compound & case & method & remark & ZPVE correction to ΔE$_{coads}$ of the two molecules in the pre-reaction state [eV] \\
\hline
(10$\bar{1}$0) face of beta-Si$_3$N$_4$ carrying 4.5 NH$_2$ and 4.5 NH groups per square nanometer & etch step (*N)3Si(NH2) + HF(g) + NH3(g) → (*N)3SiF + NH3(g) + NH3(g) (HF replacing NH2, with NH3 as the proton's relay), supercell cross-section 1.32 nm² & r2SCAN+rVV10 & a proton is already shared or passed in the adsorbed state & 0.19 \\